1. Ru (space group P6_3/mmc, No. 194), defect pair of interstitial oxygen and off-center fluorine substituting for ruthenium, 96-site supercell, 3.32 Å apart, sharing no host neighbours, F beside 3 Ru, O beside 4 Ru: PBEsol on rescaled r²SCAN geometries (remark: not checked against measurements; may include binding to the vacancy beside F; the interaction reaches far, so further shells and periodic images may matter) E$_{bind}$ (> 0 attractive, < 0 repulsive) 0.133 eV
2. Mo (space group Im-3m), F-H pair (F off-centre on a vacant Mo site and interstitial H), 108-site supercell: r2SCAN meta-GGA (remark: not checked against measurements; may include binding to the vacancy beside F; the interaction reaches far, so further shells and periodic images may matter) E$_{b}$ of the most stable configuration found (E$_{b}$ > 0 for attraction) 0.987 eV